formula  space group  case  theory  remark  result
tetragonal YRu2Si2  #139  r2SCAN-optimized geometry  r2SCAN with spin–orbit coupling  -  specific Sharvin conductance, (001) plane 0.666 ×10¹⁵ S/m²; specific Sharvin conductance, (100) plane 0.510 ×10¹⁵ S/m²; specific Sharvin conductance, (110) plane 0.486 ×10¹⁵ S/m²; specific Sharvin conductance, (101) plane 0.540 ×10¹⁵ S/m²; specific Sharvin conductance, (111) plane 0.491 ×10¹⁵ S/m²
Zr-substituted SnO2 (P42/mnm, 2.08% of the Sn sublattice, dopant concentration 5.7×10²⁰ cm⁻³)  -  periodically doped with neutral impurities, r2SCAN cell parameters from before doping, excluding SOC  r2SCAN meta-GGA  not checked against measurements  free carriers per dopant in the host bands 0.00
monoclinic IGZO (InGaZnO4)  #10  P_O center, Ga and Zn ordered in rows, charge +2, spin 1/2, on the O site with 2 Ga and 2 Zn at a mean 2.03 Å, about C1 symmetry, nucleus: In with 6 O at 2.06 to 2.38 Å, 3.06 Å from the atom with the most spin  HSE06 hybrid DFT  this charge is never the stable one; the isotropic part lacks core polarization  isotropic part of the ¹¹⁵In hyperfine interaction 78.4 MHz; ¹¹⁵In anisotropic HF coupling A_aniso (A∥ = A_iso + 2A_aniso) 5.68 MHz
sapphire (aluminum oxide)  -  Si_Al-H_i pair, in the q = 0 charge state  r2SCAN meta-GGA  such values missed their lab check, which had only other elements  initial-state chemical shift of the aluminum 2p binding energy for one atom 5.6 Å from the centre of the defect, referenced to the perfect lattice -0.41 eV
CH2CHCHCH2_ads on iridium (211)  -  -  detailed balance with unit sticking on RPBE//rev-vdW-DF2  the same calculation in rev-vdW-DF2 missed its lab check on binding energies  log10 of the desorption rate constant in s⁻¹ at 200 °C -5.3; log10 of the desorption rate constant in s⁻¹ at 300 °C -1.3; log10 of the desorption rate constant in s⁻¹ at 400 °C 1.6
aqueous species Al(C3H7NO2)(OH)(H2O)4²⁺  -  octahedral, singlet, ligand bound by 1 carboxyl O, protonated at amine N; ligand, in any protonation state: β-alaninate  ωB97M-V/SMD//B3LYP-D4 with 12 explicit outer waters  -  net IAO charge on the outer-sphere waters 0.49 e
amorphous multicomponent oxide with In, Ga and Zn cations in a mole ratio of 4:2:3  -  Zn atom (bonded to 4 O; 3.43 Å from the defect) at interstitial H (charge -1; as a hydroxyl; nearest metals Zn at 2.7 Å, Ga at 2.7 Å, Zn at 2.7 Å, In at 2.8 Å and In at 3.0 Å)  r2SCAN meta-GGA  such values missed their lab check; a learned potential made the glass; metals trap two of the electrons, and in HSE06 such forms are almost never as stable as charge +1; includes a lasting rearrangement of the glass  electric quadrupole interaction constant C_Q(⁶⁷Zn) 16.3 MHz; asymmetry ηQ of the quadrupole coupling tensor 0.73
S-doped GaN (P63mc, 2.78% of N sites substituted, 1.2×10²¹ cm⁻³)  -  periodically doped with neutral impurities, r2SCAN cell parameters from before doping, excluding SOC  HSE06 on r2SCAN geometries  not checked against measurements  band velocity renormalization v/v_undoped at the Fermi surface (corrected for Brillouin-zone folding) 1.01; spectral weight of the band crossing EF after unfolding 95 %; proportion of the band's wavefunction weight on S sites at E = EF 0.8 %; projection of the pristine host band onto the atom the dopant replaces, at the Fermi surface 1.8 %
gas-phase dissociative electron attachment e⁻ + HNsBu2 → CH3CHNHCH(CH3)CH2CH3⁻ + C2H5  -  parent molecule: di-sec-butylamine  PBE0-D3(BJ)//ωB97X-D3(BJ)  not checked against measurements  thermochemical reaction threshold ΔE(0 K) 3.63 eV
the reaction Ru(CH2CHCHCH2)(CO)3* + O* → Ru(CH2CHCHCH2)(CO)2* + CO2* on Ru(0001)  -  -  harmonic transition-state theory on optB88-vdW//rev-vdW-DF2  the same calculation in rev-vdW-DF2 missed its lab check on barriers; the saddle is only one stage's, and another may be higher; DFT didn't follow the whole path  base-10 logarithm of the per-site forward rate constant in s⁻¹ at 200 °C and unit coverages -10.1; base-10 logarithm of the per-site forward rate constant in s⁻¹ at 300 °C and unit coverages -6.0; base-10 logarithm of the per-site forward rate constant in s⁻¹ at 400 °C and unit coverages -3.1; log₁₀(k_−1/s⁻¹), reverse step, per site with θ = 1 for each reacting adsorbate, T = 300 °C 6.8
hexagonal PbNbS2  #194  r2SCAN-optimized geometry  r2SCAN meta-GGA  -  ρλ along the a axis at constant λ 18.5 ×10⁻¹⁶ Ω m²; (ρ₀λ)_c, constant mean free path 52.5 ×10⁻¹⁶ Ω m²; ρ×λ figure of merit (constant mean free path, from the isotropic average of the conductivity tensor) 23.6 ×10⁻¹⁶ Ω m²
P42/nmc tetragonal HfO2:(Ta,N), Ta on 12.5% of cation sites, N on 6.25% of anion sites  -  fully relaxed, single Hf28Ta4O60N4 SQS  HSE06 hybrid DFT  not checked against measurements; the tetragonal cell is distorted, and is tetragonal only on average  mean high-frequency relative permittivity 4.64
β-silicon nitride  -  Hf_Si center, energetically preferred configuration in each charge state  r2SCAN meta-GGA  the supercell may bias an open shell's anisotropy; not checked against measurements  lowest diagonal component of the elastic dipole tensor in its principal axes, for charge state -1 and a Fermi level at the valence band edge (positive if it swells the crystal) 13.0 eV; intermediate principal value of the elastic dipole tensor (positive = expansive) for charge state -1, Fermi level at the VBM 25.3 eV; most positive principal value of the elastic dipole tensor for charge state -1, Fermi level pinned at the VBM (positive for an expansive defect) 27.8 eV
Al(N(CH3)2)(CH3)2 adsorbed on Mo(321)  -  -  r2SCAN+rVV10//rev-vdW-DF2  the same calculation in rev-vdW-DF2 missed its lab check; some starts fell apart, so it may be short-lived  surface binding energy of the adsorbate, Eb (negative if bound) -3.43 eV; E_form using solid Al and CH4, NH3 and H2 gases as references -0.22 eV
*CHNC(CH3)NCH → *CHNC(CH3)NC + *H on the Al/Co-terminated CoAl(110) facet  -  -  RPBE//rev-vdW-DF2  not checked against measurements  energy of reaction with all species adsorbed separately -0.74 eV
Hf on Ti's site in amorphous Ti42C17N41  -  mean over sites  PBEsol on r2SCAN geometries  not checked against measurements; a learned potential made the glass; some hops differ from the host atom's; sites were chosen for an easy hop of the host's atom  E_bind to an adjacent Ti vacancy (> 0 for attraction) 0.22 eV; Q − Q_self for the vacancy hop, with Ti as the self-diffusing atom (barrier difference less binding) -0.12 eV
gas-phase silylation Cu(iPr-amd) + Si2H6 → Cu(SiH3) + SiH3N(C(CH3)(NCH(CH3)2))(CH(CH3)2)  -  iPr-amd: N,N'-diisopropylacetamidinate  ωB97X-D3(BJ)  -  activation entropy ΔS‡ at 298 K and 1 bar for the singlet pathway from isolated reactants -189.3 J/(mol K); ZPE contribution to ΔH‡ relative to the separated reactants on the singlet surface 9.3 kJ/mol
gaseous SeH(NEtMe)  -  name: (ethylmethylamido)hydridoselenium  B2GP-PLYP-D3(BJ)//ωB97X-D3(BJ)  not checked against measurements; the ion is at best metastable  adiabatic IP 7.55 eV
A15 Mo3Ge  -  -  r2SCAN with spin–orbit coupling  not checked against measurements  ρ₀λ product (constant mean free path approximation) 9.55 ×10⁻¹⁶ Ω m²
the reaction AlH2(Cp)* → AlH(Cp)* + H* on Al-terminated RuAl(100)  -  -  r2SCAN+rVV10//rev-vdW-DF2  the same calculation in rev-vdW-DF2 missed its lab check; the saddle has no imaginary mode on a rigid slab  Ea from the adsorbed reactant 1.13 eV; saddle-point energy with respect to the gaseous reactant -1.57 eV
Ge–Si bond oxidation by aqueous HO2⁻ in the Ge(OSiH3)2(SiH3)-SiH3 cluster model of native-oxide-covered SiGe  -  3 additional explicit water molecules, 1 M etchant, stepwise oxidation  ωB97M-V/SMD//B3LYP-D4  this method missed its lab check; ωB97M-V's barriers for Ge and SiGe are far above those from measured etch rates  gas-phase electronic contribution to ΔG‡ at 25 °C 44.7 kJ/mol; ΔΔG‡_solv (continuum model, 25 °C) -4.4 kJ/mol; zero-point component ΔE_ZPE of the Gibbs activation energy at 25 °C -3.7 kJ/mol; thermal enthalpy contribution to ΔG‡ at 25 °C -0.6 kJ/mol; −TΔS contribution to ΔG‡ at 25 °C 2.1 kJ/mol
pristine C54-TiSi2(001)  -  reaction MoCl5 → MoCl4* + Cl* at a full inhibitor layer of (dimethylamino)trimethylsilane (bound by SiMe3(NMe2) → SiC3H9* + C2H6N*; 1.3 per nm²), 1.57 nm² periodic slab, gas held at 10 Pa  transition-state theory on optB88-vdW//r2SCAN+rVV10  not checked against measurements; from a constrained structure, not a true saddle; the slab has a lower form; with estimated vibrations  activation energy for reaction out of the adsorbed state from the Arrhenius equation at 400 °C 1.34 eV; common logarithm of the forward reaction rate coefficient (per second, from the adsorbed state) at 400 °C 3.2; log10(forward TOF / s⁻¹) at 400 °C, without the back reaction 3.1
bare monoclinic ZrO2(-111)  -  reaction Zr* + 2 BBr3(g) → [2 B in Zr's place, with 2 Br adsorbed]* + ZrBr4(g) at a top Zr atom (originally bonded to 6 O), 1.33 nm² cell  rev-vdW-DF2//r2SCAN+rVV10  not checked against measurements  conversion reaction energy -5.16 eV
amorphous multicomponent oxide with In, Ga and Zn cations in a mole ratio of 1:1:2  -  In atom (bonded to 5 O; to 6 O without the defect; 2.31 Å from the defect) at an O vacancy (charge 0; the missing O was bonded to 1 In and 2 Ga; nearest metals Ga at 1.5 Å, Ga at 1.6 Å, In at 2.3 Å, Zn at 3.1 Å and Ga at 3.4 Å)  r2SCAN meta-GGA  such values missed their lab check, which had only other elements; a learned potential made the glass  ¹¹⁵In C_Q -290 MHz; asymmetry ηQ of the quadrupole coupling tensor 0.73